Computed values

Within GGA-PBEsol, filled skutterudite LaRu4Sb12 (+1.5% uniaxial strain parallel to [001]) is found to have an atomic volume of 24 Å^3/atom. Within r²SCAN, As2In7P5 (I-4m2) (under biaxial strain of +4.5% in the (100) plane, other dimensions fixed) (remark: doubtful: the gap is so narrow that the bands may be crossed or inverted) is found to have a theoretical minimum vertical band gap of 0.043 eV. ordered Cd0.5Hg0.5Se0.25Te0.75 (R-3m) was studied in optB88-vdW (remark: doubtful), where its N(E) within ~0.2 eV of EF equals 0.538 states/eV per atom. Within GGA-PBEsol, Mg4NiPt2RhSb4 (I222) is found to have an atomic volume of 19 Å^3/atom. AlAsHf2Ni2 (I-42d) (+1% uniaxial strain parallel to [001]) was studied in r2SCAN+rVV10 (remark: doubtful), where its orientationally averaged effective hole mass (harmonic average) equals 0.632 m_0. MnCo2Ni9 (P4/mmm) (at 4 GPa) was studied in AM05, where its near-EF spin polarization equals -56.11 % and its maximum atom-resolved spin moment equals 3.191 Bohr magnetons. When Co (hexagonal, P63/mmc) is measured, the saturation moment per atom is 1.71 μB (low temperature). α-cobalt (P6_3/mmc) (90-degree spiral spin configuration) was studied in SOGGA, where its magnetic moment equals 0.0 μB per atom. PbRu2S6 (P-31m) (at 2 gigapascals) was studied in SCAN+rVV10, where its atomic volume equals 18 Å^3/atom. Na2Zn2GeSn (P-6m2) was studied in r²SCAN, where its atomic volume equals 21 Å^3/atom. Within r²SCAN, ordered CdS0.5Se0.25Te0.25 (C2) is found to have an atomic volume of 29 Å^3/atom. Within LDA, B2F8Pd (C2/m) (remark: doubtful: the gap is so narrow that the bands may be crossed or inverted) is found to have a theoretical minimum vertical band gap of 0.143 eV. Within HSE, B2Ga2N5Sc (R3m) is found to have an onset of the high-absorption region (α ≥ 10/μm) of 4.609 eV, a spectral reflectance at 589 nm of 16.69 %, a refractive index at 589 nm of 2.382, an extinction coefficient k at 589 nm of 0.000, a refractive index at 193 nm of 2.784 and an extinction coefficient k at 193 nm of 1.058. Within GGA-PBEsol, F6SrV (Fm-3m) is found to have a ΔEf of -3.3 eV/atom. Within r2SCAN+rVV10, carbon disulfide (Pa-3) is found to have an atomic volume of 26 Å^3/atom. UFe4Si4 (I4/m) (+3.6% biaxial strain in the (001) plane, other dimensions held) was studied in PET-OMat-S (machine-learned potential) (remark: not the ground state), where its strain energy per atom equals 38.15 meV atom⁻¹ and its average in-plane stress (σxx + σyy)/2 (tensile > 0) equals 11.16 GPa. Within GGA-PBEsol, ordered BeS0.5Te0.5 (Pmc2_1) is found to have a theoretical minimum vertical band gap of 2.079 eV.